HfS$_{2}$ [R$\bar{3}$m], +0.5% uniaxial strain along [0001]
functional: PBE0
remark: doubtful: the step to a band edge, which was taken from another method's bands, may not hold here
computed E$_{g}$: 2.7 eV
lab value: unstrained HfS2 (P-3m1): band gap 1.96 eV (indirect)

Mg3HgS2SeTe [Cm]
functional: HISS
computed E$_{g}$: 2.0 eV